1. Ga(OH)2(H2O)-AsH2 cluster (model of GaAs) at the intermediate of its aqueous Ga-As bond cleavage by water, 4 further explicit waters, in pure water, hydrolysis; at this point: with the bond whole and no new group other than water on the metal: B3LYP-D4/C-PCM Ga(central)–As(leaving) bond length 2.974 Å